Calculated properties

Compound, Space group, Case, Method, Volume [Å³/atom]
AgCuBi, "F-43m, #216", -, r2SCAN meta-GGA, 21
ScAgCuIn, "F-43m, #216", ε_biax = +2% in the (001) plane, PET-OMat-S (machine-learned potential), 18